{"compound": "GaAs", "system": "copper–hydrogen complex (Cu_Ga–H_i), charge state -1", "method": "r²SCAN", "remark": "such values missed their lab check, which had only other elements; one k-point can split like atoms by about 0.3 eV", "initial-state Ga 2p binding-energy shift from the perfect crystal (mean over 3 atoms 3.8 Å from the defect's centre) [eV]": -0.17, "initial-state Ga 2p binding-energy shift from the perfect crystal (mean over 4 atoms 4.0 Å from the defect's centre) [eV]": -0.34, "initial-state Ga 2p binding-energy shift from the perfect crystal (mean over 3 atoms 4.3 Å from the defect's centre) [eV]": -0.36}
{"compound": "β-Ga2O3", "system": "calcium–gallium complex (Ca_Ga–Ga_i), net charge 0, at the Ga lattice position having 6 O atoms 1.94 to 2.07 Å away", "method": "r²SCAN", "remark": "such values missed their lab check, which had only other elements", "initial-state Ga 2p binding-energy shift from the perfect crystal (one atom 1.8 Å from the defect's centre) [eV]": -0.03, "initial-state Ga 2p binding-energy shift from the perfect crystal (one atom 2.5 Å from the defect's centre) [eV]": 0.37, "initial-state Ga 2p binding-energy shift from the perfect crystal (one atom 2.6 Å from the defect's centre) [eV]": -0.06, "initial-state Ga 2p binding-energy shift from the perfect crystal (one atom 3.4 Å from the defect's centre) [eV]": 0.03, "initial-state Ga 2p binding-energy shift from the perfect crystal (one atom 3.9 Å from the defect's centre) [eV]": 0.11, "initial-state Ga 2p binding-energy shift from the perfect crystal (one atom 4.3 Å from the defect's centre) [eV]": -0.38}
{"compound": "GaN", "system": "zinc–beryllium complex (Zn_Ga–Be_i), charge state +1", "method": "r²SCAN", "remark": "such values missed their lab check, which had only other elements", "initial-state Ga 2p binding-energy shift from the perfect crystal (mean over 2 atoms 2.8 Å from the defect's centre) [eV]": 0.86, "initial-state Ga 2p binding-energy shift from the perfect crystal (mean over 2 atoms 2.9 Å from the defect's centre) [eV]": 0.56, "initial-state Ga 2p binding-energy shift from the perfect crystal (one atom 3.2 Å from the defect's centre) [eV]": 0.61, "initial-state Ga 2p binding-energy shift from the perfect crystal (one atom 3.8 Å from the defect's centre) [eV]": 0.61, "initial-state Ga 2p binding-energy shift from the perfect crystal (mean over 3 atoms 3.9 Å from the defect's centre) [eV]": 0.14, "initial-state Ga 2p binding-energy shift from the perfect crystal (one atom 4.8 Å from the defect's centre) [eV]": 0.75}
{"compound": "zinc-blende GaSb", "space_group": "F-43m", "system": "vacancy of Sb next to interstitial H, charge +2", "method": "r²SCAN", "remark": "such values missed their lab check, which had only other elements; one k-point can split like atoms by about 0.3 eV", "initial-state Ga 2p binding-energy shift from the perfect crystal (one atom 2.1 Å from the defect's centre) [eV]": -0.04, "initial-state Ga 2p binding-energy shift from the perfect crystal (mean over 2 atoms 3.3 Å from the defect's centre) [eV]": 0.94, "initial-state Ga 2p binding-energy shift from the perfect crystal (one atom 3.4 Å from the defect's centre) [eV]": 1.00, "initial-state Sb 3d binding-energy shift from the perfect crystal (mean over 3 atoms 3.9 Å from the defect's centre) [eV]": 0.25, "initial-state Sb 3d binding-energy shift from the perfect crystal (mean over 6 atoms 4.4 Å from the defect's centre) [eV]": 0.45, "initial-state Sb 3d binding-energy shift from the perfect crystal (mean over 3 atoms 4.8 Å from the defect's centre) [eV]": 0.49}